Within PBE+U, GdCu4Ga4Al4 in I4/mmm, no. 139 is found to have a V/N of 15.7 Å3/atom.